Simulation summary

Task: estimate the evGW0@r²SCAN result for Sn2HfF8 in C2/m (+1.5% biaxial strain in the (001) plane, other dimensions held).
Answer: theoretical lowest direct bandgap 7.002 eV